| Compound | Space group | System | measured | Functional | Density of states within about 0.2 eV of the Fermi energy [states/eV per atom] | DOS spin polarization near E_F [%] | Maximum spin magnetic moment on a single atom [μB] |
|---|---|---|---|---|---|---|---|
| manganese gallium nitride | #221 | +1.5% biaxial strain in the (001) plane | unstrained Mn3GaN (cubic, Pm-3m): ordered moment 2.34 μB (for Mn, 4.2 K) | PBEsol | 0.749 | -29.27 | 1.020 |